Simulation summary

[PBE] monoclinic sodium indium chromium oxide Na₂InCrO₄ (No. 12): shortest Cr nearest-neighbour distance = 2.064 Å, first-shell Cr bond distance (max.) = 2.071 Å
[PBE] CrGa4 (C2/m): shortest Cr nearest-neighbour distance = 2.778 Å, first-shell Cr bond distance (max.) = 2.976 Å
[rev-vdW-DF2] monoclinic indium chromium bromide InCrBr₃ (No. 14): shortest Cr nearest-neighbour distance = 2.505 Å, first-shell Cr bond distance (max.) = 2.567 Å
[rev-vdW-DF2] monoclinic chromium platinum telluride CrPtTe₄ (No. 10): shortest Cr nearest-neighbour distance = 2.693 Å, first-shell Cr bond distance (max.) = 2.711 Å